V in Fd3̄m, #227 was studied in PBEsol, where its density of states within about 0.2 eV of the Fermi level equals 1.394 states/eV per atom. the Pd₈AuZn₂(100) surface in C2/m, #12 (t_film = 13.1 Å) was studied in r²SCAN+SOC, where its density of states within about 0.2 eV of the Fermi level equals 0.853 states/eV per atom. Within PBEsol, YAu₂Ga₂ in I4/mmm, #139 is found to have a density of states within about 0.2 eV of the Fermi level of 0.447 states/eV per atom. Within HSE06, Ti₄MoC₄ in I4/m, #87 is found to have a density of states within about 0.2 eV of the Fermi level of 0.343 states/eV per atom. Zr₂FeIn in P4/mmm, #123 was studied in HSE06, where its density of states within about 0.2 eV of the Fermi level equals 0.446 states/eV per atom, its spin polarisation near the Fermi level equals 18.33 % and its largest spin moment on one atom equals 2.145 μB. the ZrNbSb(100) surface in Pnma, #62 (t_film = 7.3 Å) was studied in r2SCAN, where its density of states within about 0.2 eV of the Fermi level equals 0.764 states/eV per atom. Ti₄CuGa₅ in P4/m, #83 was studied in PBEsol, where its density of states within about 0.2 eV of the Fermi level equals 0.631 states/eV per atom. the Pd₃Au₂In₂Sn(112̄0) surface in R3m, #160 (t_film = 8.8 Å) was studied in r2SCAN (remark: doubtful: the cells may differ in a second way, such as a distortion that only some of them made, so their differences needn't come from the stated change), where its density of states within about 0.2 eV of the Fermi level equals 0.400 states/eV per atom. ordered AgTe₀.₅S₀.₅ in Cmc2₁, #36 was studied in r2SCAN, where its density of states within about 0.2 eV of the Fermi level equals 0.102 states/eV per atom. SrCo₂Ga₂ in I4/mmm, #139 was studied in mBEEF, where its density of states within about 0.2 eV of the Fermi level equals 0.383 states/eV per atom. Within r2SCAN, the (100) surface of CoPt2Ni in I4/mmm (7.5 Å film) is found to have a density of states within about 0.2 eV of the Fermi level of 0.934 states/eV per atom, a spin polarisation near the Fermi level of -58.15 % and a largest spin moment on one atom of 2.297 μB. the Hf₄Zr₂CN₅(010) surface in C2/m, #12 (t_film = 14.5 Å) was studied in SOGGA, where its density of states within about 0.2 eV of the Fermi level equals 0.359 states/eV per atom. The (010) surface of Pd5Se in C2/m (10.8 Å film) was studied in WC, where its density of states within about 0.2 eV of the Fermi level equals 0.899 states/eV per atom. Within HSE06, the (100) surface of MoPd7 in I4/mmm (5.8 Å film) is found to have a density of states within about 0.2 eV of the Fermi level of 0.575 states/eV per atom. Within HSE06, the YHfNi₂Al₄(010) surface in Amm2, #38 (t_film = 8.1 Å) is found to have a density of states within about 0.2 eV of the Fermi level of 0.403 states/eV per atom. A slab cut parallel to the (001) plane of Ir₆NiGa₅ (~13 Å thick ({110} of the parent cubic lattice), outermost Ga replaced by In) was studied in PBEsol, where its density of states within about 0.2 eV of the Fermi level equals 0.604 states/eV per atom, its spin polarisation near the Fermi level equals -4.18 % and its largest spin moment on one atom equals 0.361 μB. the Bi(101̄1) surface in P6₃/mmc, #194 (t_film = 7.7 Å) was studied in r2SCAN (remark: doubtful), where its density of states within about 0.2 eV of the Fermi level equals 0.702 states/eV per atom. the B2 HfRu(110) surface in Pm3̄m, #221 (t_film = 4.5 Å) was studied in r2SCAN, where its density of states within about 0.2 eV of the Fermi level equals 0.633 states/eV per atom. the ordered Zr₀.₄Ti₀.₆N(010) surface in Immm, #71 (t_film = 4.4 Å) was studied in HISS (remark: doubtful), where its density of states within about 0.2 eV of the Fermi level equals 0.400 states/eV per atom. Within r2SCAN, the Ba₂Pt₂In(100) surface in C2/c, #15 (t_film = 10.1 Å) is found to have a density of states within about 0.2 eV of the Fermi level of 0.532 states/eV per atom. the Ti₃TaRu₂(110) surface in P4/mmm, #123 (t_film = 4.3 Å) was studied in SOGGA, where its density of states within about 0.2 eV of the Fermi level equals 1.062 states/eV per atom. Within LDA, the (10-11) surface of La2Pd6Al in R-3m (9.6 Å film) is found to have a density of states within about 0.2 eV of the Fermi level of 0.373 states/eV per atom. the La₂Ni₂Ga(100) surface in Cmmm, #65 (t_film = 9.8 Å) was studied in r²SCAN+SOC, where its density of states within about 0.2 eV of the Fermi level equals 0.743 states/eV per atom. Within HSE06, a slab cut parallel to the (110) plane of MgScRhPd (approximately 11 Å thick, with Ag on the outermost Mg sites) is found to have a density of states within about 0.2 eV of the Fermi level of 0.341 states/eV per atom. Within MS1, the SrRuIrGa₂(100) surface in I4̄m2, #119 (t_film = 8.5 Å) is found to have a density of states within about 0.2 eV of the Fermi level of 0.707 states/eV per atom. Within r2SCAN, the (10-10) surface of Sc3Rh4Cu in R-3m (3.8 Å film) is found to have a density of states within about 0.2 eV of the Fermi level of 0.580 states/eV per atom. the SrLaPt₂As₂(112̄0) surface in P3̄m1, #164 (t_film = 6.4 Å) was studied in HSE06, where its density of states within about 0.2 eV of the Fermi level equals 0.617 states/eV per atom. the SrPtZn(100) surface in P4/nmm, #129 (t_film = 10.8 Å) was studied in r²SCAN+SOC, where its density of states within about 0.2 eV of the Fermi level equals 0.353 states/eV per atom. Within PBEsol, the Y₂PtAg(110) surface in P4/mmm, #123 (t_film = 5.0 Å) (remark: doubtful) is found to have a density of states within about 0.2 eV of the Fermi level of 0.906 states/eV per atom. MgIrCoAl in F4̄3m, #216 was studied in HSE06, where its density of states within about 0.2 eV of the Fermi level equals 0.251 states/eV per atom and its mean Fermi velocity equals 9.461 10⁵ m/s. FeCo₂Pt₃Ni₂ in P4mm, #99 was studied in r2SCAN, where its density of states within about 0.2 eV of the Fermi level equals 0.748 states/eV per atom, its spin polarisation near the Fermi level equals -61.44 % and its largest spin moment on one atom equals 3.062 μB. the HfPd₂Ag(110) surface in P4/mmm, #123 (t_film = 4.8 Å) was studied in N12, where its density of states within about 0.2 eV of the Fermi level equals 0.458 states/eV per atom.